Calculated properties

r2SCAN+U run on Li4Co5Ge3O16 (P2) finished: mass density = 5.11 g/cc, energy relative to competing phases = 1 meV per atom
DFT-r2SCAN run on CsSc2OTe2(001) slab (P4/mmm) finished: surface energy per unit area = 0.3 J/m²
DFT-r2SCAN run on CaBe2N2 (I4/mcm) finished: mass density = 2.73 g/cc, energy relative to competing phases = -92 meV per atom, atomization energy per atom = 5.13 eV/atom
DFT-r2SCAN run on Sr4Bi2Se (Pbam) finished: magnetization M = 0.0 Bohr magnetons per atom
r2SCAN+U run on Ti25WO53 (C2) (remark: the crystal is unstable) finished: ΔE for O2 release = -11.02 eV per molecule
r2SCAN+rVV10 run on Ca4Bi9CdSbO30 (P3) finished: compression modulus = 100 GPa
r2SCAN+U run on K2BaV2(PO4)4 (C2/m) finished: mass density = 3.32 g/cc, energy relative to competing phases = 17 meV per atom
DFT-r2SCAN run on Cd14TiTe16 (P-42m) finished: magnetization M = 0.0 Bohr magnetons per atom
r2SCAN+rVV10 run on Cs2C14Te3 (P-1) finished: mass density = 3.52 g/cc, energy relative to competing phases = 67 meV per atom, atomization energy per atom = 6.33 eV/atom, electronic density of states at the Fermi level N(EF) = 0.19 per eV per atom
DFT-r2SCAN run on BiMgSbO6(110) slab (P4_2nm) finished: surface energy per unit area = 1.2 J/m²
r2SCAN+U run on HfV11O30 (Pm) finished: mass density = 3.76 g/cc, energy relative to competing phases = 65 meV per atom
r2SCANh run on Ag16Cd7PdSi8Se24S8 (Cm) finished: magnetization M = 0.0 Bohr magnetons per atom
DFT-r2SCAN run on AlNbTe(001) slab (P4/nmm), slab: large finished: chlorine adsorption energy calculated with the r²SCAN functional = -0.36 eV
DFT-r2SCAN run on Cd2Zn2PSeSBr (P21) finished: theoretical band-gap energy = 1.7 eV
r2SCAN+rVV10 run on Ga3SbBr6 (P2_1) finished: compression modulus = 11 GPa
DFT-HSE06 run on Be4SiN4 (Pnnm) finished: average volume per atom = 7 Å³ per atom
r2SCAN+rVV10 run on SiO2 (I-42d), (100) surface finished: ionization energy = 8.6 eV; vs lab value: SiO2 (amorphous): ionisation energy = 9.4 eV
DFT-HSE06 run on GdYFeSc3O6(O2)3 (P1) finished: theoretical band-gap energy = 3.7 eV
DFT-r2SCAN run on Sc3ZrNbSnB8Bi (P3m1) finished: enthalpy of formation = -0.8 eV/atom
DD-r2SCANH with spin-orbit coupling run on SrCu2O4 (I41/a) finished: bandgap difference (lowest direct − fundamental, DD-r2SCANH) = 0.00 eV
r2SCANh run on Na2B5C2N3 (C2221) finished: average volume per atom = 11 Å³ per atom
DFT-r2SCAN run on Na15In(CN2)8 (Cm), non-spin-polarized finished: mass density = 2.44 g/cc, atomization energy per atom = 4.41 eV/atom
DFT-r2SCAN run on K3AuO2 (C2/c) finished: magnetization M = 0.0 Bohr magnetons per atom
DFT-r2SCAN run on TiBeP (P6_3/mmc) finished: magnetization M = 0.0 Bohr magnetons per atom
DFT-r2SCAN run on Cu2Pa4O11 (C2/c) finished: shear modulus μ = 41 GPa, elastic modulus (E) = 113 GPa
DFT-r2SCAN run on Sr2ZnO3 (Imm2) finished: enthalpy of formation = -2.5 eV/atom
r2SCANh run on LiGdMg2Mo6O16 (P3m1) (remark: the magnetic order is undecided) finished: largest atomic magnetic moment = 6.87 μB, μ0M = 0.27 T, energy of the lowest non-ferromagnetic order relative to the ferromagnetic state = 0.0 meV per magnetic atom
DFT-r2SCAN run on La8Sc7HfO24 (P-1) finished: mass density = 6.16 g/cc, energy relative to competing phases = 20 meV per atom, atomization energy per atom = 7.14 eV/atom, electronic density of states at the Fermi level N(EF) = 0.21 per eV per atom
DFT-r2SCAN run on ScGe5Nb18S36 (P321) finished: mass density = 4.53 g/cc, energy relative to competing phases = 26 meV per atom, atomization energy per atom = 5.27 eV/atom, electronic density of states at the Fermi level N(EF) = 0.31 per eV per atom
r2SCAN+rVV10 run on Y2HfTe4S (Pnma) finished: average volume per atom = 27 Å³ per atom
r2SCAN+rVV10 run on K3Na(TeO3)2 (P-3) finished: energy of the next band above the CBM at the same k-point, relative to the CBM = 1.49 eV, smallest separation ΔE_min to the next band for near-edge hole states = 0.11 eV, minimum eigenvalue of the hole effective-mass tensor = 3.97 m_0, maximum eigenvalue of the hole effective-mass tensor = 13.36 m_0, depth of the highest opposite-spin valence state below the valence band maximum = 0.00 eV, separation ΔE between the top valence band and the next lower band at the hole band edge = 0.29 eV
DFT-r2SCAN run on Pa2Sc6C7 (C2/m) (remark: the magnetic order is undecided) finished: largest atomic magnetic moment = 0.10 μB, μ0M = 0.00 T